Calculated properties

| crystal | system | theory | remark | result |
|---|---|---|---|---|
| molybdenum interstitial in amorphous TiN | seeded in the largest open-volume sites and relaxed, site-averaged | RPBE on r2SCAN geometries | the same calculation in r2SCAN missed its lab check; a learned potential made the glass; the glass settled further at some sites; single hops understate the barrier to diffusion | minimum single-hop barrier 1.91 eV; saddle-point energy of the lowest-barrier hop relative to bulk Mo 2.95 eV |
| iridium interstitial in amorphous WSi2 | seeded in the largest open-volume sites and relaxed, site-averaged | DFT-r2SCAN | this method missed its lab check; a learned potential made the glass; other atoms move most in some hops; some hops don't start from their lowest state; single hops understate the barrier to diffusion | minimum single-hop barrier 1.47 eV; saddle-point energy of the lowest-barrier hop relative to bulk Ir -0.13 eV |